Computed values

* Cr3Si-type Nb₃Pt: DFT-PBEsol density of states within about 0.4 eV of the Fermi energy 1.083 states/eV per atom, arithmetic mean of the Voigt and Reuss shear moduli 90.17 GPa, Hill Young's modulus E_H 238.7 GPa, single-crystal elastic constant C11 411.9 GPa, single-crystal elastic constant C12 131.8 GPa, single-crystal elastic constant C44 66.66 GPa
* C5 Ge1 Si5 Sn1 (P3m1, trigonal), +0.8% (0001) biaxial strain: hybrid DFT (HSE06) density of states within about 0.4 eV of the Fermi energy 0.090 states/eV per atom
* Co2 Zn1 Zr2 (C2/m, monoclinic): DFT-PBEsol density of states within about 0.4 eV of the Fermi energy 0.895 states/eV per atom, max. Γ phonon freq. (computed cell) 267.3 cm⁻¹
* Ir1 Sn1 (Pnma, orthorhombic), fixed IrGe cell: hybrid DFT (HSE06) density of states within about 0.4 eV of the Fermi energy 0.349 states/eV per atom